First-principles data

Task: estimate the Stillinger-Weber (force field) result for HgZnSe2 (space group P3m1) (on the lattice of HgZnS2).
Answer: lowest Γ-point phonon frequency excluding acoustic modes (imaginary reported as negative) 75.51 cm⁻¹